compound & space group & system & theory & remark & result \\
\hline
MgO & - & sodium–sodium complex (Na$_{\mathrm{Mg}}$–Na$_{\mathrm{Mg}}$), charge -1, spin 1/2, about C2v symmetry, nucleus: O with 4 Mg at 2.05 to 2.19 Å and 2 Na at 2.30 Å, with the most spin & HSE06 & HSE06, which gave the structure, may spread the hole too far & ¹⁷O HFC principal value A$_{ii}$ (lowest in magnitude) 68.5 MHz; ¹⁷O HFC principal value A$_{ii}$ (second largest in magnitude) 68.8 MHz; oxygen-17 hyperfine interaction tensor eigenvalue farthest from zero -240 MHz; core-polarisation term of the isotropic ¹⁷O HFCC 86.7 MHz \\
single-layer WSe$_2$ & - & etch step O3(g) → O (on 1 Se) + O2 (near the surface, with no covalent bond to it) (O3 breaking its O-O bond), periodic surface cell, 1.51 nm² in area & rev-vdW-DF2//r2SCAN+rVV10 & not checked against measurements & binding energy of the reactant on the surface before reaction (negative if bound) -0.33 eV \\
tetragonal CuAl$_2$ & I4/mcm, tetragonal & unsupported Ø 1.35 nm nanowire with [110] axial orientation, made, longitudinal transport at 300 K, one 84-atom Al$_{56}$Cu$_{28}$ unit per period & PBEsol on rescaled r2SCAN geometries & not checked against measurements & ballistic conductance G$_b$ with E$_F$ shifted by -0.2 eV 7.85 G₀; ballistic conductance G$_b$ with E$_F$ shifted by +0.1 eV 8.28 G₀; ballistic conductance G$_b$ with E$_F$ shifted by +0.2 eV 6.01 G₀ \\
cubic BAs & F$\bar{4}$3m, cubic & substitutional iridium on the boron site & r2SCAN with HSE06 band edges & - & no-phonon line energy for electron trapping by the defect in charge state +1 1.02 eV \\
CH2CHCCH adsorbed on Ir(100) & - & - & RPBE//rev-vdW-DF2 & the same calculation in rev-vdW-DF2 missed its lab check & adsorption energy E$_{ads}$ (negative = bound) -3.20 eV; reaction energy of formation from gaseous CH$_4$ and gaseous H$_2$ 3.92 eV \\
Rh substituting for one Ti atom 1.3 Å beneath the Si-terminated (021) surface of C49-TiSi$_2$ & - & b the longest axis and a the shortest & BEEF-vdW on rescaled rev-vdW-DF2 geometries & the same calculation in rev-vdW-DF2 missed its lab check on pure metals; the real surface would probably be partly covered by its own adatoms & formation energy of substitutional Rh on the Ti site (referenced to the elemental solids) 0.96 eV; impurity segregation energy, E(this site) − E(same site type 4.5 Å deep) -0.72 eV \\
tetragonal Al$_3$Hf & I4/mmm, tetragonal & unsupported (112) film with a thickness of 0.94 nm, made, D0_22, 4 atomic layers thick, T = 300 K, transport along [1$\bar{1}$0] & r²SCAN & not checked against measurements & ballistic Landauer conductance per width 4.28 G₀/nm; ballistic Landauer conductance per cross-sectional area G/A 0.353 ×10¹⁵ S/m²; ballistic conductance per area normalized to the bulk value 0.758; (σ/τ)/(σ/τ)_bulk at equal constant τ 0.391 \\
reaction Co(iPr-amd)2(g) + 2 SiHCl3(g) → CoSi(s) + 2 CH3CH(CH3)NC(CH3)NC(CH3)CH3(g) + SiCl4(g) + H2(g) + 2 HCl(g) & - & iPr-amd: N,N'-diisopropylacetamidinate & RPBE//rev-vdW-DF2 & this method missed its lab check, putting depositions too far uphill & electronic energy of reaction 0.61 eV; thermodynamic driving force as ΔG of reaction at 200 °C, each gas at 1 bar -1.89 eV; thermodynamic driving force as ΔG of reaction at 300 °C, each gas at 1 bar -2.34 eV; thermodynamic driving force as ΔG of reaction at 400 °C, each gas at 1 bar -2.79 eV \\
GaAs & - & silicon–vacancy complex (Si$_{\mathrm{As}}$–V$_{\mathrm{As}}$), lowest formation energy configuration for each q & HSE06 & the pair may not be bound; a charge isn't stable at this strain & formation energy shift for q = -2 at E$_F$ = E$_V$ under +2% in-plane biaxial strain on (001), energetically preferred orientation -222 meV \\
amorphous gallium zinc oxide with an atomic Ga:Zn ratio of 5:1 & - & O atom (bonded to 3 Ga; 2.27 Å from the defect) at an O vacancy (charge 0; the missing O was bonded to 3 Ga; nearest metals Ga at 1.5 Å, Ga at 1.5 Å, Ga at 2.4 Å, Ga at 2.9 Å and Ga at 3.3 Å) & r²SCAN & not checked against measurements; a learned potential made the glass; with the core hole its sign may differ & initial-state O 1s core-level binding energy shift relative to the O average in the defect-free film -0.16 eV; initial-state oxygen 1s core-electron binding energy minus that of the same atom without the defect -0.12 eV \\
CH$_3$ on Ni-terminated δ-Ni$_2$Si(100) (b < a < c setting) with 5.7 CO nm⁻² preadsorbed & - & slab area 1.05 × 10⁻¹⁴ cm² per cell & RPBE//rev-vdW-DF2 & the same calculation in rev-vdW-DF2 missed its lab check on clean surfaces & adsorption energy E$_{ads}$ (negative = bound) -1.42 eV; shift in adsorption energy vs. the clean surface (positive if weaker) 0.22 eV \\
amorphous phase of In-Ga-Zn-O with 1:1:4 cation stoichiometry & - & Zn atom (bonded to 4 O; 3.12 Å from the defect) at an O vacancy with one H 3.0 Å away (charge -1; as H on metal; the missing O was bonded to 1 In and 2 Zn; the metals nearest to the vacant site are In at 1.5 Å, Zn at 1.7 Å, Zn at 2.6 Å, Ga at 3.1 Å and Zn at 3.1 Å) & HSE06 on r2SCAN geometries & such values missed their lab check; a learned potential made the glass; metals trap two of the electrons, and in HSE06 such forms are almost never as stable as charge +1 & nuclear quadrupole coupling constant C_Q of ⁶⁷Zn 23.1 MHz \\
Ti2CN & I41/amd & In migration by the vacancy mechanism, an ordered alloy, on Ti's site, paired with a vacancy of Ti & RPBE on r2SCAN geometries & not checked against measurements; activation energies built on it missed their lab check & migration barrier in all three dimensions 3.95 eV; energy of the highest solute–vacancy exchange transition state above the lowest-energy solute–vacancy pair 1.80 eV \\
(Ge)(O)(Si)Si dangling-bond center, with the DB on the central Si, near the SiO$_2$/Si$_{0.5}$Ge$_{0.5}$(001) interface (Si$_{0.5}$Ge$_{0.5}$ coherently strained to Si) & - & 0.7 Å into the Si0.5Ge0.5 from interface 2, total charge 0, reaction: Si-H → bare Si + H on a nearby anion & r2SCAN + transition-state theory with a kT/h prefactor & one path at one site in one model; the same calculation in HSE06 missed its lab check & log10(k$_f$/s⁻¹) with zero-point energy correction at 125 °C -26.5; log10(k$_f$/s⁻¹) with zero-point energy correction at 400 °C -10.1; log10 of the ZPE-corrected reverse rate constant in s⁻¹ at 125 °C 8.1; log10 of the ZPE-corrected reverse rate constant in s⁻¹ at 400 °C 10.3 \\
amorphous indium zinc oxide with an atomic In:Zn ratio of 1:1 & - & O atom (bonded to 1 In and 2 Zn; 3.52 Å from the defect) at an O vacancy (charge 0; the missing O was bonded to 1 In and 2 Zn; nearest metals In at 1.2 Å, Zn at 1.8 Å, Zn at 1.8 Å, In at 3.4 Å and Zn at 3.5 Å) & LAK on r2SCAN geometries & such values missed their lab check; a learned potential made the glass & ¹⁷O NMR quadrupolar coupling parameter C_Q 3.57 MHz \\
single rhodium atom substituted into the palladium lattice 1.9 Å beneath the (100) face & - & - & r2SCAN+rVV10 on rescaled rev-vdW-DF2 geometries & the same calculation in rev-vdW-DF2 missed its lab check on pure metals & formation energy of substitutional Rh on the Pd site (referenced to the elemental solids) 0.29 eV; impurity segregation energy, E(this site) − E(same site type 3.9 Å deep) 0.02 eV \\
gas-phase dissociative ionization e⁻ + BPhCl2 → BCl2⁺ + Ph + 2 e⁻ & - & - & r2SCAN-D4//ωB97X-D3(BJ) & not checked against measurements & thermochemical reaction threshold ΔE(0 K) 12.21 eV \\
HfZrO4 & Pc & La on Zr's site next to N on O's site, polar orthorhombic phase, Hf and Zr in alternate (001) planes, charge +2, at a 3-fold site of O, C1 symmetry & PBEsol at r2SCAN's lattice & - & interatomic distance d_N–O from the defect N, averaged over 2 adjacent O atoms 1.459 angstrom \\
amorphous phase of In-Ga-Zn-O with 4:1:1 cation stoichiometry & - & Ga atom (with a share of the trapped electrons; neighbours O at 1.86, 1.88 and 2.00 Å; nearest metal Zn at 2.44 Å; 4.07 Å from the defect) at interstitial H (charge -1; as a hydroxyl; nearest metals Zn at 2.4 Å, In at 2.7 Å, In at 3.1 Å, Ga at 3.1 Å and Ga at 3.2 Å) & HSE06 on r2SCAN geometries & such values missed their lab check; a learned potential made the glass; it may ionize in a larger cell; metals trap two of the electrons, and in HSE06 such forms are almost never as stable as charge +1; includes a lasting rearrangement of the glass & ⁷¹Ga quadrupolar coupling constant C_Q 23.0 MHz; asymmetry η$_Q$ of the quadrupole coupling tensor 0.26 \\
P3̅m1 HfS$_2$ with N at 6.2×10²⁰ cm⁻³ on 2.08% of S sites & - & ordered uncharged dopants in a bulk layered crystal, r2SCAN+rVV10-optimized lattice of the undoped material, spin-orbit effects ignored & HSE06 on r2SCAN+rVV10 geometries & this method missed its lab check & m$_{opt}$ (pristine host, rigid-band model, equal hole density) 0.806 m₀; bare plasma frequency ω$_p$ of the pristine host under rigid-band p-type doping to the same carrier density 1.03 eV \\
wurtzite ZnO & P63mc & interstitial N, charge 0, spin 1/2, about Cs symmetry, nucleus: Zn with 1 N at 1.93 Å and 3 O at 1.96 to 1.97 Å, 1.93 Å from the atom with the most spin & DD-PBE0 on HSE06 geometries & - & quadrupole coupling constant of ⁶⁷Zn -11.5 MHz; net spin within the atom's Voronoi cell 0.005 electrons \\
amorphous phase of Zn$_2$SiO$_4$ & - & reaction Si-O + HCl → Si-Cl + H-O of one molecule with one Si-O bond, at one 1.66 Å bond picked for a low transition state and for a low product, with the attacked Si bonded to 4 O, and the leaving O to 1 Si and 2 Zn at angles of 125° and 130° to the bond & PBE0-D3(BJ) on r2SCAN+rVV10 geometries & a learned potential made the glass & theoretical band gap E$_g$ at Γ of the pristine host (no molecule present) 4.85 eV \\
the reaction AlI3* → AlI2* + I* on Al-terminated γ-TiAl(110) precovered with 17.5 Al per nm² & - & 1.37 nm² cell & rev-vdW-DF2 & this method missed its lab check on clean surfaces' barriers & reaction barrier measured from the adsorbed reactant 0.18 eV; transition-state level on the energy profile, with the gas-phase reactant as zero -1.62 eV \\
In-O bond breaking in In(OH)$_2$(H$_2$O)-OSn(OH)$_3$ by aqueous HF$_2$⁻, as a cluster model of an oxide of In, Ga, Zn or Sn (IGZO, ITO and the like) & - & plus 3 explicit H2O, etchant conc. 1 M, route beginning with attachment of the incoming group to the metal & PBE0-D3(BJ)/SMD//B3LYP-D4 & this method missed its lab check; the change with temperature is unreliable; the metal has fewer neighbors than in many solids, so may react far more easily than its film; the metal may hold too few waters; ωB97M-V's barriers on metals are below measured ones; forms with a further bridge, which can be much lower, were left out & log₁₀(k$_{TST}$/s⁻¹) per bond (80 °C, [etchant] = 1 M) 5.7 \\